DFT results

formula; symmetry; case; theory; remark; result
hydroxyl-covered MgO(111) with a starting bridging OH coverage of 13.1 nm⁻², after HCl adsorption to 6.6 nm⁻²; -; removal of one surface atom as H2O(g), periodic surface cell, 0.92 nm² in area; HSE06//r²SCAN+rVV10; "not checked against measurements; a rebuilt layer, which a real surface needn't reach; an upper bound"; E_removal (easiest site found, any ligands from the surface) 1.30 eV
θ-Al₂O₃; -; pair made of F on the O site and Mg on the Al site, ground-state configuration in each charge state; hybrid DFT (HSE06); "its two charges lie on unlike sites or axes; a charge isn't stable at this strain; not checked against measurements"; ε(0/-2) − E_VBM at +2% biaxial (001) strain 6.420 eV
hexagonal TaN; P6̄2m; Reᵢ migration; RPBE on r²SCAN geometries; "not checked against measurements; may not be converged with the cell's size"; transition-state solution energy of Re, highest saddle, vs. elemental bulk Re 11.16 eV
monoclinic HfO₂; P2₁/c; pair made of Ba on the Hf site and F on the O site, -1 charge state, on the oxygen site with 3 hafnium neighbors between 2.04 and 2.14 Å; DFT (r2SCAN); such values missed their lab check; "O 1s binding-energy shift from the defect-free crystal in the initial-state approximation (average of 2 atoms 3.3 Å from the defect center) -0.14 eV; O 1s binding energy shift from the defect-free crystal in the initial-state approximation, for one atom 3.5 Å from the defect centre (lower value of 2 site types at this distance) -0.22 eV; initial-state ΔEB(O 1s) w.r.t. perfect crystal (one atom at r = 3.5 Å from defect center, higher-valued of 2 site types at this r) -0.04 eV; O 1s binding energy shift from the defect-free crystal in the initial-state approximation, for one atom 3.6 Å from the defect centre (lower value of 2 site types at this distance) -0.52 eV; initial-state ΔEB(O 1s) w.r.t. perfect crystal (one atom at r = 3.6 Å from defect center, higher-valued of 2 site types at this r) -0.09 eV; initial-state O 1s BE shift vs. pristine bulk (one atom, 4.7 Å from defect center) -0.67 eV"
glassy Ga₂O₃; -; O atom (bonded to 3 Ga at 1.90 to 1.92 Å), quenched sample no. 5, free of defects; r²SCAN with semicore states; "such values missed their lab check; a learned potential made the glass"; C_Q(¹⁷O) 5.13 MHz
amorphous In-Ga-Zn-O (In:Ga:Zn = 3:1:1); -; "O atom (bonded to 3 In; 2.94 Å from the defect) at interstitial H (charge -1; as H on metal; nearest metals Zn at 1.6 Å, In at 1.9 Å, In at 3.0 Å, In at 3.4 Å and In at 3.5 Å)"; HSE06 on r²SCAN geometries; "such values missed their lab check; a learned potential made the glass; usually not the lowest form at this charge"; C_Q(¹⁷O) 5.96 MHz
interstitial O near the interface of SiO2 on 4H-SiC(11-20); -; 0.6 Å into the amorphous SiO2 from interface 1, bonded to 2 Si at charge +2, bonded to 2 Si at charge -2; hybrid DFT (HSE06); "one site in one model; the defect moves or rebonds away from this site; this method missed its lab check; includes rebonding"; 1D configuration coordinate offset ΔQ, charge states +2/0 8.4 amu^½ Å
(0001)-oriented beta-Si₃N₄ with surface concentrations of 6.0 NH₂/nm2 and 6.0 NH/nm2; -; "reaction N-InMe2* + N2H4 → N-InMe(NHNH2)* + CH4 (co-reactant's ligand exchange; following N-H* + InMe3 → N-InMe2* + CH4; the grafted In is bonded to one N and two NH2 of the surface), simulation box cross-sectional area: 1.50 nm2"; HSE06-D3(BJ)//r²SCAN+rVV10; "r2SCAN+rVV10 missed its lab check on barriers; other bonds change too"; barrier height ΔE‡ referenced to the adsorbed reactant state 1.52 eV
the gas-phase insertion TaH3Cp2 + SiH2 → TaH2(SiH3)Cp2; -; -; transition-state theory with Eckart tunneling on PW6B95-D3(BJ)//ωB97X-D3(BJ); "the same calculation in ωB97M-V missed its lab check on rates; in ωB97M-V at 300 °C it's limited by collisions, so only an upper bound; overstated, as the saddle lies below the reactants; may be far slower at low pressure"; "log10 k_HPL at 100 °C (k in cm³/molecule/s) -9.4; log10 k_HPL at 200 °C (k in cm³/molecule/s) -9.3; log10 k_HPL at 300 °C (k in cm³/molecule/s) -9.3; log10 k_HPL at 400 °C (k in cm³/molecule/s) -9.2"
bare Ge(100), with buckled dimers (p(2×2)); -; "Si atom (in Cl5Si2; bonded to 3 Cl and Si) of reacted Si2Cl6 (split into Cl5Si2 (on Ge) and Cl (on Ge)), coverage 0.78 per nm²"; r²SCAN+rVV10; other products may be lower; "length of the shortest silicon–chlorine bond 2.03 Å; Si-Cl bond length (max) 2.08 Å; d_Si-Si 2.35 Å; z − z(top heavy atom of the adsorbate-free surface) 2.9 Å"
monoclinic ZrO₂; P2₁/c; pair made of Cl on the O site and Mg on the Zr site, charge -2, spin 1/2, on the O site with 3 Zr at a mean 2.09 Å, about C1 symmetry, nucleus: Zr with 7 O at 2.03 to 2.28 Å, 3.98 Å from the atom with the most spin; r²SCAN on HSE06 geometries; "hardly checked against measurements for such a metal; much of the isotropic part may be the PAW potential's error; the isotropic part is numerically unsure by about 3 MHz; the orbital term is left out, and may be large; the isotropic part lacks core polarization; in a test radical the isotropic part was over 25% off the all-electron value"; ⁹¹Zr Fermi contact term A_iso 5.68 MHz
bond-breaking step HCHO* → CH₂* + oxygen adatom on ruthenium (0001) with a preadsorbed C₂H₅ density of 5.9 nm⁻²; -; slab area 1.02 × 10⁻¹⁴ cm² per cell; harmonic transition-state theory on RPBE//rev-vdW-DF2; the reactant is unbound in this method, so this means little; "log10 of the rate constant of the forward reaction in s⁻¹ at 200 °C 3.6; log10 of the rate constant of the forward reaction in s⁻¹ at 300 °C 5.3; log10 of the rate constant of the forward reaction in s⁻¹ at 400 °C 6.5"